First-principles data

We ran GGA-PBEsol on InGa2AlSe6 (space group R3) (+1.6% biaxial strain in the (0001) plane) and found that its strain normal to the (0001) plane is -1.184 %.